Calculated properties

[r2SCAN] rock-salt HfN in Fm3̄m: colour CIELAB (L*) = 97, colour CIELAB (a*) = -1, colour CIELAB (b*) = 5, colour CIELAB (C*) = 5
[r2SCAN] NbIr₂Zn in I4/mmm: colour CIELAB (L*) = 78, colour CIELAB (a*) = 2, colour CIELAB (b*) = 0.00, colour CIELAB (C*) = 2
[r2SCAN] Y3AgAu2Zn2In in Amm2: colour CIELAB (L*) = 80, colour CIELAB (a*) = 1, colour CIELAB (b*) = 6, colour CIELAB (C*) = 6
[r2SCAN] Zr3AsP2 in P63/mmc: colour CIELAB (L*) = 75, colour CIELAB (a*) = 4, colour CIELAB (b*) = 13, colour CIELAB (C*) = 13
[r2SCAN] HfMoCr4 in F-43m: colour CIELAB (L*) = 85, colour CIELAB (a*) = -2, colour CIELAB (b*) = 2, colour CIELAB (C*) = 3
[r2SCAN] Sc₄C₇ in P2₁/c: colour CIELAB (L*) = 71, colour CIELAB (a*) = -1, colour CIELAB (b*) = 5, colour CIELAB (C*) = 5
[r2SCAN+rVV10] HgSn2Bi2 in P4/mbm: colour CIELAB (L*) = 90, colour CIELAB (a*) = 1, colour CIELAB (b*) = 0.00, colour CIELAB (C*) = 1
[r2SCAN] Y₂Pt₂Ga in Immm: colour CIELAB (L*) = 77, colour CIELAB (a*) = 0.00, colour CIELAB (b*) = 16, colour CIELAB (C*) = 16